DFT results

H replacing P in zinc-blende AlP was studied in DFT-r2SCAN, where its nearest-neighbour H–Al distance, charge state 0 equals 1.68 angstrom, its displacement of H from the lattice site in charge state 0 equals 1.37 angstrom, its nearest-neighbour H–Al distance, charge state -1 equals 1.78 angstrom and its displacement of H from the lattice site in charge state -1 equals 1.31 angstrom.
H replacing N in 2H-AlN was studied in DD-RSH-CAM, where its nearest-neighbour H–Al distance, charge state -2 equals 1.74 angstrom and its displacement of H from the lattice site in charge state -2 equals 1.34 angstrom.
H replacing N in ScAl7N8 (Cm, #8) (an ordered alloy, on the 4b site with 3 Al + 1 Sc neighbours at a mean 1.91 Å) was studied in DD-RSH-CAM, where its nearest-neighbour H–Al distance, charge state -1 equals 1.73 angstrom, its displacement of H from the lattice site in charge state -1 equals 1.31 angstrom, its nearest-neighbour H–Al distance, charge state -2 equals 1.76 angstrom and its displacement of H from the lattice site in charge state -2 equals 1.30 angstrom.
Within DD-RSH-CAM, H replacing As in B3 AlAs is found to have a nearest-neighbour H–Al distance, charge state +2 of 1.92 angstrom, a displacement of H from the lattice site in charge state +2 of 0.93 angstrom, a nearest-neighbour H–Al distance, charge state 0 of 1.68 angstrom, a displacement of H from the lattice site in charge state 0 of 1.35 angstrom, a nearest-neighbour H–Al distance, charge state -1 of 1.77 angstrom and a displacement of H from the lattice site in charge state -1 of 1.26 angstrom.